Computed values

We ran PBEsol on r²SCAN geometries on Au in solid solution in V2N (P-31m) (Δμi ≤ 0 and vacancy E_f ≥ 0 as the only bounds on the rich limits, no limits from other compounds) (remark: the same calculation in r2SCAN missed its lab check; this route is in doubt) and found that its equilibrium activation energy of diffusion by V vacancies, from its most stable site (V-rich) is 5.24 eV and its equilibrium activation energy of diffusion by V vacancies, from its most stable site (N-rich) is 3.55 eV.